| Formula | Symmetry | Method | Calculated electronic band gap [eV] |
|---|---|---|---|
| pyrochlore lutetium titanate | Fd-3m | HSE06 hybrid DFT | 4.43 |
| BaSrPt2O6 | Pmmn | HSE06 hybrid DFT | 2.60 |